1. clean (001) face of HfO2 in the monoclinic phase, Cl atom (bonded to Si; one of 2 alike) of intact adsorbed SiCl4, adsorbed at a surface density of 0.95 × 10¹⁴ per cm²: PBEsol ΔSCF on r2SCAN+rVV10 geometries (remark: not checked against measurements; the surface is metastable, as it has a lower form; at best metastable, as a reacted form is lower) core-level Cl 2p3/2 binding-energy shift (relative to Cl bonded to Si in gaseous SiCl4) -3.43 eV
2. alpha-quartz silica, C at the O position paired with P at the Si position, total magnetic moment 1 μB for q = 0 and 0 μB for q = -1: DD-r2SCAN (remark: such values missed their lab check) vertical emission energy if radiative (electron capture at charge 0) 2.31 eV, vertical photoionization energy (electron release from charge -1) 4.87 eV, vertical emission energy if radiative (hole capture at charge -1) 5.71 eV, vertical photoionization energy (hole release from charge 0) 8.27 eV
3. Ti_Ru in a-Ru50Ti50, arithmetic mean over sites: r2SCAN meta-GGA (remark: not checked against measurements; a learned potential made the glass; only 2 sites gave a value; sites were chosen for an easy hop of the host's atom) binding energy to a neighbouring Ru vacancy (positive if they attract) -0.43 eV, barrier to hop into a neighbouring Ru vacancy 0.56 eV
4. initially bare amorphous InGaZnO4, with O replaced by 2 F at 7.7 per nm², recoil ejection of InF from the surface, kick along the outward normal to the group InF as a whole with ligands that it shared with its neighbours, which has 2 In-O, 3 In-F and 1 F-Zn bonds to the surface and whose In lies 1.78 Å below the highest atom, 1.16 nm² cell at 0 K, one trajectory after a recoil of 9.486 eV: r2SCAN molecular dynamics (remark: may be off, as the trajectory didn't conserve energy well; a learned potential made the glass) angle of its flight from the normal (as the InF3 comes clear) 24 degrees, kinetic energy of its lateral motion (as the InF3 comes clear) 0.10 eV, kinetic energy of its rotation and vibration (as the InF3 comes clear) 0.74 eV, kinetic energy of the slab (as the InF3 comes clear) 1.33 eV, largest displacement in the slab (as the InF3 comes clear) 0.84 Å
5. gaseous ZnH(NMe2), name: (dimethylamido)hydridozinc: binary-encounter-Bethe (BEB) theory on Hartree-Fock orbitals with an ωB97M-V threshold (remark: this method missed its lab check) peak total electron-impact ionization cross section 11.2 Å²
6. monoclinic zirconium dioxide, Re at the Zr position, charge +3, atom: O with 1 Re at 1.83 Å and 2 Zr at 2.29 to 2.34 Å, 1.8 Å from the defect: PBEsol ΔSCF on r2SCAN geometries (remark: such values missed their lab check) core-level O 1s binding-energy shift (relative to the same site in the perfect crystal) 1.77 eV, core-level O 1s binding-energy shift (relative to the mean over O's sites in the perfect crystal) 1.55 eV
7. zinc-blende ZnS (F-43m), H at an interstitial site paired with H at an interstitial site, charge 0, D2d symmetry, atom: the other of the defect's two H, with 1 H as neighbours: r2SCAN meta-GGA single-atom (Einstein) wavenumber (stiffest axis, with all other atoms held) 3048 cm-1, single-atom (Einstein) wavenumber (middle axis, with all other atoms held) 696 cm-1, single-atom (Einstein) wavenumber (softest axis, with all other atoms held) 374 cm-1
8. aqueous cleavage of the Si-Ge bond of SiH-Ge at a corner of a ten-atom cage cut from silicon and capped with H, as on a (111) face, with Si elsewhere (a cluster model of SiGe) by water, pure water, 3 explicit water molecules added, via the associative pathway: ωB97M-V/SMD//B3LYP-D4 (remark: this method missed its lab check) electronic energy of the reactant complex relative to the separated reactants -23.7 kJ/mol, electronic energy of the first transition state relative to the separated reactants (Si-O forms and 2 H transfers) 59.0 kJ/mol, electronic energy of the first intermediate relative to the separated reactants (adduct) 50.2 kJ/mol, electronic energy of the second intermediate relative to the separated reactants (with the bond broken and a new group on the center) 65.8 kJ/mol, electronic energy of the third transition state relative to the separated reactants (2 H transfers) 88.0 kJ/mol, electronic energy of the product complex relative to the separated reactants -47.3 kJ/mol
9. wurtzite AlN (P63mc), Li on Al's site next to O on N's site, charge 0, spin 1/2, about Cs symmetry, nucleus: Al with 4 N at 1.87 to 1.89 Å, 1.89 Å from the atom with the most spin: r2SCAN on HSE06 geometries (remark: the isotropic part lacks core polarization) isotropic ²⁷Al hyperfine coupling a -25.3 MHz, axial ²⁷Al hyperfine coupling b (A∥ = a + 2b) 1.01 MHz
10. germanium, N at a substitutional site paired with Si at a substitutional site, ground-state configuration in each charge state: HSE06 hybrid DFT (remark: a charge isn't stable at this strain) transition level above the valence band top at a hydrostatic volume change of +1.5% (+1/0) -0.006 eV, transition level above the valence band top at -2% biaxial strain in the (001) plane in the most favourable orientation (+1/0) -0.011 eV, transition level above the valence band top at +2% biaxial strain in the (001) plane in the most favourable orientation (+1/0) -0.250 eV, transition level above the valence band top at -1% strain under uniaxial stress along [110] in the most favourable orientation (+1/0) -0.060 eV, transition level above the valence band top at +1% strain under uniaxial stress along [110] in the most favourable orientation (+1/0) -0.080 eV
11. single W atom on freestanding 1T-TiS2 monolayer with one S vacancy in the top S layer: r2SCAN+rVV10 (remark: not checked against measurements; a lower path may be missing; assumes that the spin changes freely; at its deepest site the atom has taken the place of one Ti, which it pushed off) barrier to pass through the sheet from its deepest site 2.14 eV
12. the reaction Ni(CO)* → Ni* + CO* on Si-terminated NiSi2(111) precovered with 15.6 Ni per nm², 1.15 nm² cell: harmonic transition-state theory on RPBE//rev-vdW-DF2 log10 of the forward rate constant in s⁻¹ (200 °C) -0.4, log10 of the forward rate constant in s⁻¹ (300 °C) 1.8, log10 of the forward rate constant in s⁻¹ (400 °C) 3.3, log10 of the backward rate constant in s⁻¹ (300 °C, per site at unit coverages) 4.9
13. ordered Hf0.5Zr0.5O2 (Pc), N at an interstitial site, M_tot = 0 μ_B at q = +3, M_tot = 1 μ_B at q = +2, metastable state at q = +2: HISS (remark: such values missed their lab check) relaxation energy (charge +3, from the geometry of charge +2) 2.26 eV, relaxation energy (charge +2, from the geometry of charge +3) 4.07 eV
14. NO(ads) on Mo(110) precovered with cyclopentadienyl (Cp) groups at 2.3 per nm², supercell area of 1.75 nm²: rev-vdW-DF2 (remark: this method missed its lab check on clean surfaces; the clean surface's cell may differ in width) change in adsorption energy from the clean surface (positive if weaker) -0.14 eV
15. reaction SiHCl3* → SiHCl2* + Cl* on Si-terminated MnP-type RhSi(011) (axes b < a < c) precovered with 3.8 PF3 per nm², supercell area of 1.58 nm²: RPBE//rev-vdW-DF2 energy of the transition state relative to the gas-phase reactant 2.49 eV
16. amorphous In-Ga oxide (In:Ga = 1:2), Ga atom (bonded to 5 O; 3.30 Å from the defect) at an O vacancy with one H 3.6 Å away (charge -1; as H on metal; the missing O was bonded to 1 In and 2 Ga; the metals nearest to the vacant site are In at 1.5 Å, Ga at 1.7 Å, In at 2.5 Å, Ga at 3.0 Å and Ga at 3.3 Å): r2SCAN meta-GGA (remark: not checked against measurements; a learned potential made the glass; metals trap two of the electrons, and in HSE06 such forms are almost never as stable as charge +1; without the cell's charged background, about 0.2 eV higher per unit of positive charge; with the core hole its sign may differ) initial-state Ga 1s binding-energy shift (relative to its element's mean in the defect-free film) 0.00 eV, initial-state Ga 1s binding-energy shift (relative to the same atom without the defect) 0.16 eV